DFT results

Formula  Case  Method  Remark  Number of free holes per dopant
InSb (space group F-43m) doped with 9.0×10²⁰ cm⁻³ Ge occupying 6.25% of the Sb sublattice  periodically repeated neutral impurity, at the pure host's r2SCAN+rVV10 lattice constants, SOC not included  TASK on r²SCAN geometries  not checked against measurements  1